Compound & Symmetry & Method & V/N [Å^3/atom] \\
\hline
Bi₂Pt₂RhTe₄ & P3̄m1, #164 & r²SCAN+rVV10 & 25 \\
La₃BiSe₃ & R3c, #161 & r²SCAN+rVV10 & 28 \\
LiRh2Au2In7 & P-1 & r²SCAN & 20 \\
Ce₃Nb₂Si₃ & P6₃/mcm, #193 & r²SCAN & 20 \\